{"formula": "Co2Pd", "sg": "P-3m1", "case": "+0.75% biaxial strain in the (0001) plane", "xc": "LDA", "net moment [μB per atom]": 1.2}
{"formula": "rhombohedral ordered Si0.5Ge0.5", "sg": "#166", "xc": "r2SCAN", "calculated smallest direct gap [eV]": 1.233}
{"formula": "AlInO3", "sg": "R3c", "xc": "SCAN", "hole mass (harmonic mean over directions) [m_e]": 2.748}
{"formula": "ordered Hf0.5Zr0.5SeTe", "case": "2D slab", "xc": "PBEsol", "work function [eV]": 5.0}